According to DFT-r2SCAN, the (001) Ta2Ge surface (space group #62) (top layer Ta, then Ge) has an outward displacement of the outermost Ta atoms relative to the slab centre of -0.42 Å.